Simulation summary

gaseous Cu(acac)(thf), name: (acetylacetonato)(tetrahydrofuran)copper by ωB97M-V//ωB97X-D3(BJ) (remark: the ion is at best metastable) => Cu 4s share of the extra electron's orbital in the fragmented anion 78 %, share of the extra electron's orbital in the fragmented anion that lies outside the free atoms' occupied shells 14 %, root-mean-square radius of the extra electron's orbital in the fragmented anion 2.3 Å